TiGe2O6 (space group P42/mnm)
functional: MPB, on r2SCAN with the gap of HSE06
min. wavelength for anomalous dispersion (negative β2) in a waveguide: 614 nm

zirconium disulfide (space group #164), gap: HSE06
functional: MPB, on r2SCAN with the gap of HSE06
remark: the shortest wavelength that was tried
min. wavelength for anomalous dispersion (negative β2) in a waveguide: 1000 nm